First-principles data

At the PET-MAD-S 1.6 (machine-learned potential) level, InGaNAs (P3m1) shows a V/N of 19 A^3/atom.

At the MACE-MPA-0+D3(BJ) (machine-learned potential) level, lithium indium diselenide (R3m) shows a V/N of 26 A^3/atom.

At the r2SCAN level, a neutral Si vacancy (next to 6 Si, 4 Ti and 2 Zr) in ZrTi3Si8 (Amm2) (36-atom cell) shows an average nearest-neighbor outward relaxation at the defect site of -0.031 Å and a largest displacement magnitude among host-lattice atoms of 0.215 Å.

According to PW91, the (100) surface of HfTiSi2 (Pmn21) (5.6 Å film) has a N(E) within ~0.2 eV of E_F of 0.518 states/eV per atom.

At the HSE06+D3(BJ) level, In-site Pb in ordered In₀.₂₅Ga₀.₅Al₀.₂₅Sb (Pm) (substitution level 1/4) (remark: doubtful) shows a total spin moment per cell of 1 μ_B.

According to AM05, PbSbAsO6 (P312) (remark: doubtful: it includes the strain energy of another functional's geometry) has an energy relative to the composition-weighted average of PbSb₂O₆ and PbAs₂O₆ in their P3̄1m forms of 14.35 meV atom⁻¹.

According to PET-OMat-S+D3(BJ) (machine-learned potential), a freestanding sheet of BiSbTe₃ (C2/m) (2 ML) has an energy of cleavage of 0.4 J m-2.

At the HSE06 level, a (110) slab of calcium hexaboride (Pm3̄m) (14.7 Å thick film) shows a vacuum work function of 5.0 eV. When CaB6 (Pm-3m) is measured, the work function is 2.86 eV (Richardson constant 2.6 A/cm2K2).